DFT results

Calculations on O(N) (next to 3 Hf and 3 Ti) in HfTiVN3 (hafnium titanium vanadium nitride) (P3m1, No. 156) (8.33% O substitution) with LDA yield a mean density of states in a window of roughly ±0.4 eV centred on E_F of 0.510 states/eV per atom.
With r2SCAN, we obtain for Rb2IrF6 (P-3m1) (remark: doubtful) a mean density of states in a window of roughly ±0.4 eV centred on E_F of 0.221 states/eV per atom and a spin polarization P close to the Fermi level of -85.01 %.
Calculations on antiperovskite InLa3C with PBE yield a mean density of states in a window of roughly ±0.4 eV centred on E_F of 0.735 states/eV per atom.
With PBE, we obtain for Ta(Nb) (site 1 of 6) in Nb2CN (P3m1, No. 156) (16.7% Ta substitution) a mean density of states in a window of roughly ±0.4 eV centred on E_F of 0.398 states/eV per atom.
Calculations on Pb(Ag) (site 5 of 5) in intermetallic Ag5HgSn2 (Pm, No. 6) (20% Pb substitution) with LDA yield a mean density of states in a window of roughly ±0.4 eV centred on E_F of 0.374 states/eV per atom.
With r2SCAN, we obtain for neutral Zr(Hf) (site 2 of 2) in Hf2Zr3MoN6 (hafnium zirconium molybdenum nitride) (Pm, No. 6) (24-atom supercell) a mean density of states in a window of roughly ±0.4 eV centred on E_F of 0.366 states/eV per atom.
With r2SCAN, we obtain for neutral V(Y) in GdYSb2 (gadolinium yttrium antimonide) (R-3m, No. 166) (28-atom supercell) a mean density of states in a window of roughly ±0.4 eV centred on E_F of 0.320 states/eV per atom, a spin polarization P close to the Fermi level of -2.60 %, a net magnetic moment of the simulation cell (spin only) of 48.94 μB and a maximum atom-resolved spin moment of 7.064 μB.
With PBEsol, we obtain for Li6TaNb2O6 (P-31m) a mean density of states in a window of roughly ±0.4 eV centred on E_F of 0.183 states/eV per atom.
With AM05, we obtain for AlBNP (Pmm2, No. 25) a mean density of states in a window of roughly ±0.4 eV centred on E_F of 0.174 states/eV per atom.
With PBE+D3(BJ), we obtain for neutral V(Hf) in ordered Hf0.5Ti0.5Se2 (P-3m1, No. 164) (24-atom supercell) a mean density of states in a window of roughly ±0.4 eV centred on E_F of 0.504 states/eV per atom.
Calculations on P(N) (site 3 of 3) in Ti6CN5 (P2/m, No. 10) (20% P substitution) with SCAN yield a mean density of states in a window of roughly ±0.4 eV centred on E_F of 0.403 states/eV per atom.
With PBEsol, we obtain for NbWAlC (niobium tungsten aluminum carbide) (P6_3mc, No. 186) a mean density of states in a window of roughly ±0.4 eV centred on E_F of 0.436 states/eV per atom.
With PW91, we obtain for Pb(Sn) in β-Sn (I4_1/amd, No. 141) (12.5% Pb substitution) a mean density of states in a window of roughly ±0.4 eV centred on E_F of 0.538 states/eV per atom.
Calculations on neutral V(Ga) in intermetallic Th2Ga (I4/mcm, No. 140) (24-atom supercell) with r2SCAN yield a mean density of states in a window of roughly ±0.4 eV centred on E_F of 0.990 states/eV per atom.
With SCAN, we obtain for InBP2 (R3m) (remark: doubtful: the average over energy may be far from the value at the Fermi level itself, and can even change the other way) a mean density of states in a window of roughly ±0.4 eV centred on E_F of 0.048 states/eV per atom.
With PBEsol, we obtain for neutral C(i) in Cu (27-atom supercell) a mean density of states in a window of roughly ±0.4 eV centred on E_F of 0.319 states/eV per atom.
With PBEsol, we obtain for Bi(Rh) in RhPtO4 (rhodium platinum oxide) (Cmmm, No. 65) (site fraction 1/4) a mean density of states in a window of roughly ±0.4 eV centred on E_F of 0.488 states/eV per atom.
With PBEsol, we obtain for neutral V(Ru) (site 1 of 3) in intermetallic Ru5Pt (P-6m2, No. 187) (24-atom supercell at +1.5% (0001) epitaxial strain) a mean density of states in a window of roughly ±0.4 eV centred on E_F of 1.078 states/eV per atom.
With PBE, we obtain for neutral Li(i) in CuZnS2 (copper zinc sulfide) (P3m1, No. 156) (36-atom supercell at +2% (0001) epitaxial strain) a mean density of states in a window of roughly ±0.4 eV centred on E_F of 0.452 states/eV per atom.
Calculations on ReTcO6 (rhenium technetium oxide) (P4/mmm, No. 123) with PBE yield a mean density of states in a window of roughly ±0.4 eV centred on E_F of 0.260 states/eV per atom.
Calculations on Ga substituting for Ti in TiSnS4 (C2/m) (16.7% Ga) with PBE+D3(BJ) (remark: doubtful) yield a mean density of states in a window of roughly ±0.4 eV centred on E_F of 0.228 states/eV per atom.
Calculations on intermetallic Al2Cu (P-3m1, No. 164) with PBE+D3(BJ) yield a mean density of states in a window of roughly ±0.4 eV centred on E_F of 0.269 states/eV per atom.
Calculations on In(Tl) in Zintl phase TlNa (6.25% In substitution) with PBE+D3(BJ) (remark: doubtful: the k-mesh, or the interpolation on it, may be too coarse) yield a mean density of states in a window of roughly ±0.4 eV centred on E_F of 0.319 states/eV per atom.
Calculations on Ni4As3Bi (Pmm2, No. 25) with revTPSS yield a mean density of states in a window of roughly ±0.4 eV centred on E_F of 0.631 states/eV per atom.